DFT results

ordered BaIn₂.₅Al₁.₅ [P4̄m2, #115], neutral missing Al atom (V_Al) (4-fold site), 30 atoms per supercell, pure elements as reference by LDA (remark: doubtful: it includes the strain energy of another functional's geometry) -> formation energy 0.84 eV
In₂GaP₃ [Pmm2, #25], neutral In on the P site (In_P) (site 1 of 4), 24 atoms per supercell, pure elements as reference by r²SCAN (remark: doubtful) -> formation energy 2.76 eV